Calculations on the reaction SiH(CH3)3* → Si(CH3)3* + H* on Ir(111) with RPBE//rev-vdW-DF2 (remark: not checked against measurements) yield a ΔE_rxn (species adsorbed separately) of -1.08 eV.

Calculations on CH2OH(ads) → HCHO(ads) + H(ads) on the Ru(10-11) surface with RPBE//rev-vdW-DF2 (remark: not checked against measurements) yield a ΔE_rxn (species adsorbed separately) of -0.69 eV.

Calculations on the reaction Rh(CH2CHCH2)(CH2CHCH)* → Rh(CH2CHCH2)* + CH2CHCH* on Rh(111) with optB88-vdW//rev-vdW-DF2 (remark: this method puts whole depositions too far uphill) yield a ΔE_rxn (species adsorbed separately) of 0.40 eV.

With optB88-vdW//rev-vdW-DF2, we obtain for TiBr4* + SiH3* -> TiBr3* + SiH3Br* on Si-terminated C54-TiSi2 (111) (remark: this method puts whole depositions too far uphill; a pose with a barely broken bond is lower) a ΔE_rxn (species adsorbed separately) of 0.27 eV.